Calculated properties

W2SeTe3 [P3m1] (at 1.5 GPa) was studied in PBE+D3(BJ) (remark: without LO-TO splitting), where its highest phonon wavenumber at q = 0 (without LO–TO splitting) equals 277 cm^-1. CaCdZnS$_{3}$ [P3m1] ((0001) biaxial strain, ε = -1%) was studied in DFT (PBE) (remark: without LO-TO splitting), where its highest phonon wavenumber at q = 0 (without LO–TO splitting) equals 332 cm^-1.